Calculated properties

Ga3AlPAs3 in R3m (+1.2% biaxial strain in the (11-20) plane) was studied in DFT-PBEsol, where its energy relative to the unstrained cell equals 3.086 meV/atom and its mean in-plane stress, positive in tension equals 1.844 GPa.
Within EAM (force field), intermetallic Fe4Pd3Pt in C222, No. 21 is found to have a volume of 13 Å³/atom.